First-principles data

LaAuInGa2, (100)-cut slab, ~9 Å slab cut parallel to the {100} planes of the tetragonal parent structure
functional: DFT-PBEsol
D(E) averaged from about 0.2 eV below to about 0.2 eV above E_F: 0.639 states/eV per atom

VRhSb (F-43m)
functional: DFT-PBEsol
formation enthalpy: -0.29 eV/atom

Ag5F3Br2 (C2/m), neutral Ag interstitial, 30-atom cell
functional: DFT (r2SCAN)
maximum host-atom displacement: 1.008 angstrom

Ba3Ga2 (No. 15)
functional: PET-OMat-S (machine-learned potential)
formation enthalpy: -0.30 eV/atom

SrPtPd2As (No. 12), Ca-on-Sr substitution, substituted fraction x = 1/6
functional: DFT (r2SCAN)
unit-cell parameter a: 8.368 angstrom
b: 8.368 angstrom
c: 5.546 angstrom
mean dopant-site bond length (CN = 16): 3.310 angstrom
atomic volume change ΔΩ/Ω_0: -0.847 %

In2AlAs3 (C2), (100) surface, 12.6 Å film
functional: DFT-PBEsol
calculated minimum direct energy gap: 0.904 eV

VFeGa (No. 107), (110) surface, 14.1 Å thick film
functional: r²SCAN+rVV10
D(E) averaged from about 0.2 eV below to about 0.2 eV above E_F: 0.751 states/eV per atom

ThTlTe2Br (No. 11), (100) surface, 9.1 Å thick film
functional: hybrid DFT (HSE06)
calculated minimum direct energy gap: 2.047 eV

V2CrCo (P4/mmm), (110) surface, 6.1 Å film
functional: DFT-PBEsol
net magnetization: 0.16 μ_B/atom

NbMoAl6 (No. 12), (010) surface, 3.9 Å thick film
functional: DFT-PBEsol
work function: 4.30 eV

Ge3P4 (P-43m)
functional: rSCAN
calculated largest energy gap near the Fermi level: 0.400 eV
calculated energy gap between occupied and unoccupied states: 0.400 eV

La3FeAu (No. 12), (010) surface, 5.7 Å thick film
functional: DFT (r2SCAN)
work function: 2.57 eV

Sc3FeGa3Sn2 (P-62m), neutral Fe-on-Ga antisite, 27-atom cell, from the pure elements
functional: DFT (r2SCAN)
remark: doubtful
E_f: 0.58 eV

Ru2Co3NiAl6 (Pmmm), neutral Al vacancy (next to 6 Al, 4 Co and 4 Ru), 24-atom cell
functional: hybrid DFT (HSE06)
D(E) averaged from about 0.4 eV below to about 0.4 eV above E_F: 0.331 states/eV per atom

CaOCl (No. 12), 2D sheet, 3L
functional: rVV10
cleaving energy: 0.26 J m-2

Sc3MoN4 (No. 13), (010) surface, 12.4 Å thick film
functional: PET-OMAD-S (machine-learned potential)
surface formation energy: 2.55 J m-2